r2SCAN meta-GGA run on MnP-type WP finished: crystal density = 12.27 g/cm³, decomposition energy (negative if stable) = 34 meV/atom, cohesive energy = 6.07 eV per atom, DOS(EF) = 0.37 per eV per atom [lab value: density 12.4 g/cm³]
SCAN run on LiCrN2 (I-42d) finished: crystal density = 3.32 g/cm³, DOS(EF) = 0.23 per eV per atom
r2SCAN meta-GGA run on Lu2IBr5 (F222) finished: crystal density = 3.80 g/cm³, decomposition energy (negative if stable) = 19 meV/atom, cohesive energy = 4.05 eV per atom
r2SCAN+rVV10 run on Ra2ErPaO6 (C2/m) finished: crystal density = 9.27 g/cm³, decomposition energy (negative if stable) = -107 meV/atom
DFT (PBEsol) run on Ni3Sb (Pmmn) finished: crystal density = 9.97 g/cm³, decomposition energy (negative if stable) = 5 meV/atom, DOS(EF) = 0.73 per eV per atom
r2SCAN+U run on CaCo5O10 (C2/c) finished: crystal density = 4.40 g/cm³, decomposition energy (negative if stable) = 82 meV/atom
r2SCAN meta-GGA run on Li2MgAl (F-43m) finished: crystal density = 1.49 g/cm³, decomposition energy (negative if stable) = 25 meV/atom, cohesive energy = 2.23 eV per atom, DOS(EF) = 0.29 per eV per atom
r2SCAN+U run on VF2 (Pmn21) finished: crystal density = 3.87 g/cm³, decomposition energy (negative if stable) = 27 meV/atom [lab value: VF2 (tetragonal, P42/mnm): density 3960 kg/m³]
r2SCAN+rVV10 run on NbV3O10 (P-4m2) finished: crystal density = 3.75 g/cm³, decomposition energy (negative if stable) = 98 meV/atom, cohesive energy = 6.10 eV per atom
r2SCAN meta-GGA run on SrOs2B2 (Fddd) finished: crystal density = 10.55 g/cm³, decomposition energy (negative if stable) = 75 meV/atom, cohesive energy = 6.27 eV per atom, DOS(EF) = 0.59 per eV per atom
r2SCAN meta-GGA run on TaCu3Po4 (Fmm2) finished: crystal density = 8.79 g/cm³, decomposition energy (negative if stable) = 78 meV/atom, cohesive energy = 3.53 eV per atom
r2SCAN meta-GGA run on wurtzite-derived Mg2SbN3 finished: crystal density = 4.35 g/cm³, decomposition energy (negative if stable) = -14 meV/atom, cohesive energy = 3.92 eV per atom
r2SCAN meta-GGA run on tetragonal YC2 finished: crystal density = 4.49 g/cm³, cohesive energy = 6.81 eV per atom, DOS(EF) = 0.246 per eV per atom [lab value: density 4.528 g/cm³ (CaC2 type), cohesive energy 6.81 eV per atom (tetragonal, atomization energy from thermochemical data at 298 K)]
r2SCAN+rVV10 run on ordered CdSe1.5S0.5 (P21) finished: crystal density = 5.81 g/cm³, decomposition energy (negative if stable) = 38 meV/atom, cohesive energy = 2.77 eV per atom
r2SCAN+U run on CuPd3O4 (Pnnm) finished: crystal density = 7.69 g/cm³, decomposition energy (negative if stable) = 3 meV/atom
r2SCAN meta-GGA run on Cd2B9N9 (P-6) finished: crystal density = 3.37 g/cm³, decomposition energy (negative if stable) = 15 meV/atom, cohesive energy = 6.27 eV per atom, DOS(EF) = 0.04 per eV per atom
r2SCAN+rVV10 run on CaPb4Se5 (P4/nmm) finished: crystal density = 7.39 g/cm³, decomposition energy (negative if stable) = 9 meV/atom, cohesive energy = 3.81 eV per atom
r2SCAN+U run on Cu4Co3AlO8 (R-3m) finished: crystal density = 6.17 g/cm³, decomposition energy (negative if stable) = -3 meV/atom
r2SCAN meta-GGA run on TiRuBeSn (F-43m) finished: crystal density = 7.83 g/cm³, decomposition energy (negative if stable) = 288 meV/atom, cohesive energy = 4.75 eV per atom
r2SCAN meta-GGA run on rutile PtO2 finished: crystal density = 11.54 g/cm³, cohesive energy = 4.37 eV per atom, DOS(EF) = 0.274 per eV per atom [lab value: PtO2 (P-3m1): density 10.2 g/cm³]
r2SCAN+U run on VO2 (Pmma) finished: crystal density = 4.66 g/cm³, decomposition energy (negative if stable) = 8 meV/atom [lab value: VO2 (P21/c): density 4.654 g/cm³]
r2SCAN+rVV10 run on CsTi3Bi5 (P6/mmm) finished: crystal density = 8.04 g/cm³, decomposition energy (negative if stable) = -47 meV/atom, cohesive energy = 3.51 eV per atom, DOS(EF) = 0.51 per eV per atom
r2SCAN meta-GGA run on ZrTaN (P4/nmm) finished: crystal density = 10.95 g/cm³, decomposition energy (negative if stable) = 33 meV/atom, cohesive energy = 7.42 eV per atom, DOS(EF) = 0.47 per eV per atom
r2SCAN meta-GGA run on NaAgZn4Sc2O8 (R-3m) finished: crystal density = 5.16 g/cm³, decomposition energy (negative if stable) = 9 meV/atom, cohesive energy = 4.75 eV per atom